Computed values

A free-standing 0.84 nm thick (100) film of ScAl [Pm-3m] (5 atomic layers, both faces Al-terminated) was studied in RPBE on rescaled r2SCAN geometries (remark: this method missed its lab check on elements' work functions), where its work function equals 3.76 eV.